Calculated properties

Calculations on Gd incorporated on the Hf sublattice in monoclinic hafnia in P2_1/c, no. 14 with HSE (remark: the host's gap may be too narrow; not checked against measurements; 4f levels left out) yield a (−1/+1) defect level above the top of the valence band of 0.81 eV and a (−1/+1) defect level below the bottom of the conduction band of 4.92 eV. Calculations on the product complex of the gas-phase ligand exchange W(CH3)3Cl3 + Al(CH3)3 → W(CH3)4Cl2 + Al(CH3)2Cl (singlet) with PBE0-D3(BJ)//ωB97X-D3(BJ) (remark: not checked against measurements) yield an enthalpy relative to the separated reactants at 298 K of -129.1 kJ/mol. Calculations on an O interstitial paired with Nb incorporated on the Zr sublattice in monoclinic zirconium dioxide (charge 0, spin 1/2, about C1 symmetry, nucleus: Nb with 7 O at 1.92 to 2.39 Å, part of the defect, 3.72 Å from the atom with the most spin) with PBEsol on HSE06 geometries (remark: not checked against measurements; this charge is never the stable one) yield a ⁹³Nb NQCC of -78.4 MHz. With HSE06 on r2SCAN geometries (VASP), we obtain for Si-site O at the (111) ESF in Si (silicon) in Fd-3m, no. 227 (charge state 0) (remark: not checked against measurements) a segregation energy at the site closest to the fault plane (negative = bound) of 0.005 eV and a segregation energy at the lowest-energy site near the fault (negative = bound) of -0.024 eV. With r²SCAN, we obtain for an O atom (bonded to 3 Ga; 3.02 Å from the defect) at an O vacancy with one H 2.9 Å away (charge -1; as H on metal; the missing O was bonded to 3 Ga; the metals nearest to the vacant site are Ga at 1.6 Å, Ga at 1.6 Å, Ga at 2.1 Å, Ga at 3.4 Å and Ga at 3.4 Å) in a-GaZnO (Ga:Zn = 5:1) (remark: such values missed their lab check; a learned potential made the glass; metals trap two of the electrons) a ¹⁷O C_Q of 4.78 MHz and an EFG asymmetry parameter η of 0.25. Calculations on Zn2SnO4 (P4122) doped to 1.5×10²¹ cm⁻³ with Mo on the Zn sublattice (6.25% of sites) (periodic neutral impurity centers, 6 O in the first coordination shell, pristine r2SCAN lattice vectors, non-SOC calculation) with r²SCAN (remark: the same calculation in HSE06 missed its lab check) yield an optical effective mass for E ∥ c (pure host, rigid bands, equal electron count) of 0.465 m₀ and an optical effective mass for E ⊥ c (pure host, rigid bands, equal electron count) of 0.474 m₀. Calculations on the second transition state in the aqueous cleavage of the Si-N bond of Si(CH2SiH3)(OH)2-NHSiH3 (a cluster model of SiCN) by OH⁻ with N(CH3)4⁺ (3 further explicit waters, etchant at 1 mol/L, its parts already together, associative path; at this point: H transfer) with ωB97M-V/SMD//B3LYP-D4 yield a WBI(Si–N_leaving) of 0.47, a charge of the central Si in Knizia's intrinsic atomic orbital scheme of 1.74 e and an IAO partial charge of the leaving nitrogen atom of -1.04 e. With r2SCAN+rVV10 with HSE06 band edges, we obtain for Ag at an interstitial site in As2Se3 (arsenic selenide) in C2/m, no. 12 (remark: a lower state may be missing; a charge may not be stable; this method missed its lab check) a lower limit of the stable charge states of -3 e. Calculations on the reaction 2 Ni(iPr-amd)2(g) + 7 Al(CH3)3(g) → Ni2Al3(s) + 4 Al(iPr-amd)(CH3)2(g) + 13 CH3(g) (iPr-amd: N,N'-diisopropylacetamidinate) with r2SCAN+rVV10//rev-vdW-DF2 (remark: this method missed its lab check, putting depositions too far uphill) yield an electronic contribution to the reaction energy of 9.00 eV, a ΔrG at 200 °C, pi = 1 bar for every gas of 3.15 eV, a ΔrG at 300 °C, pi = 1 bar for every gas of 2.14 eV and a ΔrG at 400 °C, pi = 1 bar for every gas of 1.15 eV. Calculations on Cr on a lattice site in diamond-cubic germanium in Fd-3m, no. 227 (at the measured lattice, charge -1, spin 3/2, about C3v symmetry, nucleus: Ge with 4 Ge at 2.42 to 2.45 Å, 4.12 Å from the atom with the most spin, mean of 3 alike) with r2SCAN on HSE06 geometries (remark: may be spin-contaminated; sensitive to the k-mesh) yield a spin density integrated over the atom's Voronoi cell of 0.015 electrons. Calculations on cyclo[C(CH3)(Si)CHCHCHCH] on the Sc/Si-terminated ScSi(010) surface (c < a < b setting) with r2SCAN+rVV10//rev-vdW-DF2 (remark: the same calculation in rev-vdW-DF2 missed its lab check; some starts fell apart, so it may be short-lived) yield a formation energy relative to CH4(g), SiH4(g) and H2(g) of 6.16 eV. With GGA-PBEsol, we obtain for a random distribution of Nb on the Al sublattice of RuAl (ruthenium aluminide) in Pm-3m, no. 221 (24% of Al sites, equivalent to 11.8 per 100 total lattice sites) a typical Nb–Nb nearest-neighbor distance of 3.13 Å, a typical separation of Nb from its nearest Al neighbour of 2.97 Å, a typical separation of Nb from its nearest Ru neighbour of 2.59 Å, a typical Al–Al nearest-neighbor distance of 2.97 Å, a typical separation of Al from its nearest Ru neighbour of 2.58 Å and a typical Ru–Ru nearest-neighbor distance of 2.97 Å. Calculations on an O vacancy holding two H in amorphous In-Zn oxide (In:Zn = 1:2) (mean over sites) with HSE06 (relaxed in HSE06) + transition-state theory with r2SCAN prefactors (remark: a learned potential made the glass; not checked against measurements; a larger cell would probably lower r2SCAN's barrier at some sites) yield a log10 hop frequency per second over the lowest barrier taking two H bonded to metals to one H bonded to a metal plus a hydroxyl, charge 0, 100 °C of -1.5. With HSE, we obtain for an added Si atom (bonded to 3 N at 1.89 to 1.95 Å; 0.5 Å into the Al0.25Ga0.75N from the interface at the metal face (0001) of Al0.25Ga0.75N) at a Ga dangling bond (backed by three N) with Si in place of the Ga (charge 0; 0.5 Å into the Al0.25Ga0.75N from the interface at the metal face (0001) of Al0.25Ga0.75N) in a stack of SiO2 on the polar faces of Al0.25Ga0.75N (remark: one small model of the interface) a net charge on Si from ground-state IAO population analysis of 0.71 e. With PBEsol on HSE06 geometries, we obtain for Ni incorporated on the Al sublattice in wurtzite aluminum nitride in P6_3mc, no. 186 (charge +1, spin 1, about C3v symmetry, nucleus: Al with 4 N at 1.89 Å, 5.03 Å from the atom with the most spin) (remark: may be spin-contaminated; the isotropic part lacks core polarization) an a_iso(²⁷Al) of -0.16 MHz and an axial part b of the aluminum-27 hyperfine interaction (A∥ = A_iso + 2b) of 0.11 MHz. Calculations on ZnO (P63mc) with Sc on 1.39% of the Zn sites (5.9×10²⁰ cm⁻³) (periodic array of neutral dopants, at the undoped r2SCAN lattice, no spin-orbit coupling) with r²SCAN (remark: the same calculation in HSE06 missed its lab check) yield a calculated Δ(EC − EV) of the pristine host with the same density n of jellium-compensated electrons of -0.012 eV, an optical bandgap increase of the undoped host with as many excess electrons in a homogeneous neutralizing background of 0.947 eV, a conductivity effective mass of the undoped host with an equal electron concentration in jellium of 0.395 m₀ and a bare plasma frequency ωp of the dopant-free host with equally many electrons in jellium of 1.43 eV. With r2SCAN with a full core hole, we obtain for an O atom (of a hydroxyl; neighbours In at 2.25 Å (which has 5 O), In at 2.29 Å (6 O), In at 2.32 Å (6 O); H at 0.971 Å; 0.97 Å from the defect) at interstitial H (charge +1; as a hydroxyl; nearest metals Zn at 2.4 Å, In at 2.6 Å, Zn at 2.8 Å, In at 2.9 Å and In at 2.9 Å) in a-InZnO (In:Zn = 2:1) (remark: such values missed their lab check; a learned potential made the glass) a defect-induced shift of the same atom's O K-edge onset of 2.20 eV and an O K-edge XANES centroid shift (same atom, with defect minus without) of 1.22 eV. With TASK on r2SCAN geometries, we obtain for hexagonal GaN (P63mc) with Sn substituting for 6.25% of the N atoms (2.7×10²¹ cm⁻³) (periodically doped with neutral impurities, r2SCAN cell parameters from before doping, excluding SOC) (remark: not checked against measurements) a calculated band centre of the majority-spin Sn p impurity band in the band gap above the VBM of 1.24 eV, a calculated lower band edge of the majority-spin Sn p defect band within the gap, above EV of 0.64 eV, a calculated top of the majority-spin-channel Sn p defect band in the gap, referenced to the VBM of 1.73 eV, a degree of filling of the majority-spin tin p level in the forbidden gap of 100 % and a share on Sn of the majority-spin Sn p level in the gap of 35 %. With rev-vdW-DF2, we obtain for a subsurface S interstitial at the Ru(10-15) stepped surface (S in its lowest-energy position at 2.15–4.3 Å depth, 1.0 atoms nm⁻²) (remark: this method missed its lab check on pure metals; a host atom moved far off its site; metastable, as a structure with a displaced host atom lies over 1 eV lower) an absorption energy (S referenced to gas-phase H2S − H2, negative = exothermic) of 3.55 eV and an energy relative to adsorbed S of 6.45 eV. Calculations on the vanadium–vacancy pair moving on the Co sublattice in hcp cobalt in P6_3/mmc, no. 194 (path: the lowest for long-range travel) with GGA-PBEsol (remark: a rival form or path lies close; the same calculation in RPBE missed its lab check) yield a minimum eigenvalue of ΔPij = Pij(saddle) − ⟨Pij(ground state)⟩, averaged over orientations, P being the elastic dipole tensor (positive for expansion) of -2.1 eV, a ΔP2 (ΔP1 ≤ ΔP2 ≤ ΔP3), principal values of the saddle-point elastic dipole minus the orientation-averaged ground-state dipole, positive = expansive of 3.3 eV and a ΔP_max, largest principal elastic dipole of the transition state after subtracting the orientation-averaged ground-state dipole (positive for dilatation of the crystal) of 6.5 eV. Calculations on gaseous Os2(C5H4Me)2(CO)4 in the saturated vapor over solid Os2(C5H4Me)2(CO)4 (molecular solid in P21/c, primitive cell of 2 formula units, assumed to pack like the corresponding ruthenium compound) with rev-vdW-DF2 (remark: this method missed its lab check on differences between like compounds; melting and decomposition are ignored; this method overstates metal-organics' vapor pressures, on average over tenfold; this functional's sublimation energies depend on the pseudopotentials) yield a vapor mole fraction yi at P_sat = 1 Torr of 1. Calculations on the abstraction HfF4(g) + SiCl3(g) → HfF3(g) + SiCl3F(g) with ωB97M-V//ωB97X-D3(BJ) yield an Eckart tunnelling factor κ at 100 °C for the highest TS of 1, an Eckart tunnelling factor κ at 200 °C for the highest TS of 1, an Eckart tunnelling factor κ at 300 °C for the highest TS of 1 and an Eckart tunnelling factor κ at 400 °C for the highest TS of 1. Calculations on Al on Ga's site next to interstitial Li in β-Ga2O3 in C2/m (charge +1, on the Ga site with 6 O at 1.94 to 2.07 Å, atom: O with 1 Li at 1.76 Å, 2 Ga at 1.90 to 2.00 Å and 1 Al at 1.92 Å, 1.8 Å from the defect) with PBEsol ΔSCF on r2SCAN geometries (remark: such values missed their lab check) yield a ΔEB(O 1s) relative to the same site in the perfect lattice of 0.64 eV and an O 1s core-level binding energy shift relative to the average over O sites in the perfect crystal of 0.42 eV. Calculations on Bi incorporated on the Ge sublattice in cristobalite-like germanium diselenide in I-42d, no. 122 with DD-RSH-CAM (remark: a charge may not be stable; this method missed its lab check on levels) yield a zero-phonon transition energy for electron capture by the q = 0 defect of 1.72 eV, a Franck-Condon shift dFC for capture of an electron by a center of charge 0 of 0.54 eV, a mean phonon energy of the q → q − 1 electron-capture transition with q = 0 of 18 meV, a configuration-coordinate crossing-point barrier for electron capture by the 0 charge state of 0.65 eV, an Eem (radiative e⁻ capture, initial charge 0) of 1.18 eV and a 300 K emission peak width (FWHM) for capture of a CBM electron by the 0 charge state of 0.40 eV. Calculations on the aqueous conversion of [HfF4(H2O)4] (dodecahedral, singlet) to [HfF4(H2O)3] (capped trigonal prismatic, singlet) (balanced with H2O(l)) with PBE0-D3(BJ)/SMD//B3LYP-D4 with no outer waters (remark: not checked against measurements) yield a ΔG° at 25 °C of -18.6 kJ/mol. Calculations on Hf diffusing by the vacancy mechanism in TaB2 (tantalum diboride) in P6/mmm, no. 191 (on the Ta sublattice, in a pair with one Ta vacancy) with r²SCAN (remark: not checked against measurements; the ideal crystal is unstable in this method) yield a vacancy–solute binding energy, positive for attraction of 0.01 eV. With HISS, we obtain for Fe on Ga's site next to a vacancy of N in wurtzite GaN in P63mc (net spin 5 μB at charge +1 and 4 μB at charge 0) (remark: this method missed its lab check) a (0/+1) defect level above the top of the valence band of 1.64 eV and a (0/+1) defect level below the bottom of the conduction band of 2.42 eV. With r²SCAN, we obtain for a Zn atom (bonded to 4 O; 3.29 Å from the defect) at an O vacancy holding one H (charge +1; as H on metal; the missing O was bonded to 2 Ga and 1 Zn; nearest metals Zn at 1.9 Å, Ga at 2.0 Å, Ga at 2.4 Å, Zn at 3.2 Å and Ga at 3.3 Å) in a-GaZnO (Ga:Zn = 1:2) (remark: not checked against measurements; a learned potential made the glass; without the cell's charged background, about 0.2 eV higher per unit of positive charge; with the core hole its sign may differ) an initial-state contribution to the Zn 1s binding energy shift from the average over Zn atoms in the defect-free film of -0.05 eV and an initial-state contribution to the Zn 1s binding energy shift, referenced to the same atom with no defect present of 0.07 eV. With transition-state theory on RPBE//r2SCAN+rVV10, we obtain for the etch step SF6(g) → 3 F (each on 1 Al) + SF3 (near the surface, with no covalent bond to it), where the SF3 is held as a cation (SF6 breaking its S-F bond) on clean (0001) facet of α-Al2O3 (periodic surface cell, 1.37 nm² in area) (remark: not checked against measurements; a spin crossing wasn't calculated; the saddle may be that of another motion) a log10 of the gas-surface reaction rate per open site in s⁻¹ at 1 Torr and 25 °C, gas phase as the initial state of -1.5, a log10 of the gas-surface reaction rate per open site in s⁻¹ at 1 Torr and 250 °C, gas phase as the initial state of 0.9 and a log10 of the gas-surface reaction rate per open site in s⁻¹ at 1 Torr and 600 °C, gas phase as the initial state of 2.4. Calculations on the band of the bend of SeH bonded to Hf (mixed with the torsion of OH bonded to Si; one mode per cell) at the reacting site after the step O-HfCl3* + H2Se → O-HfCl2(SeH)* + HCl (earlier: HfCl4 binds at O-H and loses Cl as HCl) on α-cristobalite SiO2(101) with 4.9 single silanols per nm² (1.6 nm² cell) with rev-vdW-DF2 (remark: not checked against measurements; the product may have lower forms; less sure, as it couples to atoms that were held) yield a surface-normal component of the infrared intensity per cell of 1.0 km/mol. Calculations on an extra C atom in amorphous Ti35Al15N50 (in one cell, at the highest saddle of the easiest endless path, with nearby atoms N 1.90, Ti 1.94, Ti 2.15, Ti 2.19 Å away) with r²SCAN (remark: a learned potential made the glass) yield an atoms-in-molecules (AIM) net charge on the C atom of -1.25 e, a partial atomic volume Ω_C (rough estimate) of 3.9 Å^3, a change in the cell's magnetic moment on adding C of 0.79 μ_B and a largest displacement of any host atom (here Ti) of 0.21 Å. Calculations on aqueous [Ti(C2H3O2)(H2O)5]²⁺ (pentagonal bipyramidal, doublet, ligand bound by 2 carboxyl O; ligand, in any protonation state: acetate) with B3LYP-D4/C-PCM with no outer waters yield a bond distance between the titanium centre and the carboxyl O donor atom of 2.131 Å, a shortest titanium–water bond length of 2.087 Å and a longest Ti–water bond distance of 2.161 Å.